{"formula": "CHF3 adsorbed on TiN(111) whose next N layer is made up entirely of O, with one H per three O, attached to O", "case": "not dissociated, surface concentration 1.08E14 cm-2", "xc": "vdW-DF2", "remark": "not checked against measurements; an idealized termination", "adsorption energy E_ads (negative = exothermic) [eV]": -0.38}
{"formula": "thermal ALD of CuAl2 on Al-terminated θ-CuAl2(001) from Cu(acac)2, then AlH3(N(CH3)3)", "case": "doses: 10 Pa for 2 s then 100 Pa for 10 s, with 5 s purges, acac: acetylacetonate", "xc": "a mean-field microkinetic model on RPBE//rev-vdW-DF2 (worse than guessing on published processes)", "remark": "this model missed its lab check; the precursor already loosens a ligand as it lands; the model has no sink for the precursor's carbon, so any that stays limits growth; saturation is unsure, as dense layers rebuild the surface; the cycles deposit an excess of the co-reactant's metal, with solid Al2O3 favoured; the co-reactant alone keeps depositing its own metal", "net growth per cycle of aluminum at a deposition temperature of 100 °C [atoms/nm²]": 16000, "net growth per cycle of copper at a deposition temperature of 100 °C [atoms/nm²]": 0.00, "net growth per cycle of aluminum at a deposition temperature of 200 °C [atoms/nm²]": 420000, "net growth per cycle of copper at a deposition temperature of 200 °C [atoms/nm²]": 0.00, "net growth per cycle of aluminum at a deposition temperature of 300 °C [atoms/nm²]": 910000, "net growth per cycle of copper at a deposition temperature of 300 °C [atoms/nm²]": 0.00}
{"formula": "Si(111), with one H on each top Si atom", "case": "removal of one surface atom as SiH(g), 1.15 nm² cell", "xc": "r²SCAN+rVV10", "remark": "not checked against measurements; an upper bound", "removal energy at the easiest site found, with any ligands taken from the surface [eV]": 6.97}
{"formula": "amorphous SiO2 functionalized with Si-CH3 at 4.1 groups per nm²", "case": "etch step (*O)3Si(CH3) + HF(g) → (*O)2SiF(CH3) + *OH (HF breaking the Si-O back bond), Si site with initial Si-O bond lengths of 1.62, 1.64 and 1.67 Å and Si-C of 1.85 Å, cleavage of the 1.62 Å bond, 1.45 nm² surface cell", "xc": "r²SCAN+rVV10", "remark": "one patch of a glass that a learned potential made; one site of one small amorphous model; charges from the smooth valence density", "overall Bader (AIM) charge on the atoms of gas-phase origin at the TS geometry [e]": -0.12}
{"formula": "clean AlN(10-10)", "case": "band of the Al-N stretch of NH bonded to Al and N (mixed with the skeletal bend at NH2 bonded to Al and N; one mode per cell) at the reacting site after the step N2H4(g) → N2H3* + H* (at two bonded surface atoms (bare Al and bare N)), in-plane cell area of 1.2 nm²", "xc": "DFT-PBEsol", "remark": "not checked against measurements; the product may have lower forms", "per-cell infrared absorption intensity for light polarized normal to the surface [km/mol]": 5.0}
{"formula": "gaseous BBr2(SMe2)", "case": "name: dibromo(dimethyl sulfide)boron", "xc": "ωB97M-V//ωB97X-D3(BJ)", "remark": "not checked against measurements; a ground state's spin is unsure", "adiabatic EA with the anion optimized to a complex of weakly interacting fragments [eV]": 0.88}
{"formula": "Co + Xe system (two neutral atoms in free space)", "case": "b = 0 trajectory on the lowest electronic state found, as a function of relative translational energy", "xc": "scalar-relativistic LDA", "remark": "not checked against measurements", "distance of closest approach at 1000 eV [Å]": 0.625, "distance of closest approach at 3000 eV [Å]": 0.4502}
{"formula": "the gas-phase reaction Si(CH3)3(NHSi(CH3)3) + B(OH)(OSiH3)2 → Si(CH3)3(OB(OSiH3)2) + Si(CH3)3(NH2)", "case": "second reactant: a molecular model of boron's hydroxyl; surface modeled: silica", "xc": "ωB97M-V//ωB97X-D3(BJ)", "remark": "not checked against measurements", "enthalpy of reaction at 298 K [kJ/mol]": -45.1, "Gibbs free energy of reaction at 100 °C and 1 bar [kJ/mol]": -47.4, "Gibbs free energy of reaction at 200 °C and 1 bar [kJ/mol]": -47.8, "Gibbs free energy of reaction at 300 °C and 1 bar [kJ/mol]": -48.2, "Gibbs free energy of reaction at 400 °C and 1 bar [kJ/mol]": -48.5}
{"formula": "RuAl(110) slab, initially bare, with S surface coverage of 1.0 atoms per square nanometre", "case": "reaction 1/2 S2(g) → S(surface), surface area of 1.00 nm² per cell", "xc": "rev-vdW-DF2//r²SCAN+rVV10", "remark": "r2SCAN+rVV10 missed its lab check; r2SCAN+rVV10's magnetism here may be an artefact", "cumulative average reaction energy up to this coverage, starting from zero [eV]": -2.89}
{"formula": "Mo_2 cluster on the clean α-MoO3(010) surface", "case": "without surface reaction", "xc": "rev-vdW-DF2", "remark": "the same calculation in r2SCAN+rVV10 missed its lab check; an atom lies within the surface", "energy of the heaped or upright form less the flat-lying form [eV]": 0.58}
{"formula": "(001)-(2×1) surface of Si0.5Ge0.5 strained to silicon (−2.0%), hydrogen-terminated away from the reaction site", "case": "reaction SiH2Cl2(g) → SiH2Cl* + Cl* (dissociative adsorption; SiH2Cl goes to the Ge atom and Cl to the Si atom) at the two atoms of one dimer (bare Si and bare Ge), A = 2.36 nm² per surface cell", "xc": "r²SCAN+rVV10", "remark": "one random arrangement of the alloy", "transition-state interatomic distance of the Si–Ge bond made in the reaction [Å]": 2.83, "transition-state interatomic distance of the Cl–Si bond made in the reaction [Å]": 2.32, "transition-state interatomic distance of the Si–Cl bond broken in the reaction [Å]": 2.23, "νi(TS), lower bound [cm⁻¹]": 67}
{"formula": "free-standing rutile (P42/mnm) SnO2(101) slab with 6 cation layers", "case": "HF adsorbed on both faces, 1 per 27 Å² on each", "xc": "r²SCAN+rVV10", "remark": "not checked against measurements; sensitive to the arrangement of H; the k-mesh can miss a band edge", "E_vac − E_CBM(bulk) averaged over both faces [eV]": 6.62}
{"formula": "gas-phase reaction (InI3)2 → 2 InI3", "xc": "r²SCAN-D4//ωB97X-D3(BJ)", "remark": "not checked against measurements", "bond dissociation energy at 0 K [eV]": 0.92}
{"formula": "amorphous 5:1:3 indium-gallium-zinc oxide", "case": "O atom (bonded to 2 In and 1 Ga; 2.54 Å from the defect) at an O vacancy (charge +2; the missing O was bonded to 3 In; nearest metals In at 2.1 Å, In at 2.4 Å, In at 2.5 Å, Ga at 3.1 Å and Zn at 3.5 Å)", "xc": "DFT-r2SCAN", "remark": "such values missed their lab check; a learned potential made the glass", "¹⁷O NMR quadrupolar coupling parameter C_Q [MHz]": 3.38, "ηQ": 0.61}
{"formula": "single Au atom on free-standing ML 1H-MoS2 with an in-plane S divacancy, both vacancies in the top face at adjacent sites", "xc": "rev-vdW-DF2 on r²SCAN+rVV10 geometries", "remark": "not checked against measurements", "through-layer migration barrier for an atom landing on the upper face, relative to its landing site [eV]": 5.01, "penetration barrier from below, relative to the landing site [eV]": 3.05}
{"formula": "OH-terminated α-Al2O3(0001) with 15.3 bridging OH nm⁻²", "case": "band of the O-H stretch of OH bonded to two Al (mixed with the O-H stretch of weakly hydrogen-bonded OH bonded to two Al; one mode per cell) at the reacting site after the step O-H* + SiH2Cl2 → O-SiH2Cl* + HCl, in-plane cell area of 1.4 nm²", "xc": "rev-vdW-DF2", "remark": "not checked against measurements; the product may have lower forms", "per-cell infrared absorption intensity for light polarized normal to the surface [km/mol]": 42}